Simulation summary

| formula | space group | case | method | remark | result |
|---|---|---|---|---|---|
| CaLa2SbN | P4/mmm | neutral Ca vacancy, 30-atom cell, from the pure elements | DFT-HSE06 | doubtful: it includes the strain energy of another functional's geometry | E_f -0.20 eV |
| NiAg2Zn5 | I4/mmm, tetragonal | (100) face, 6.0 Å thick | GAM | doubtful | N(E) within ~0.2 eV of EF 0.415 states/eV per atom |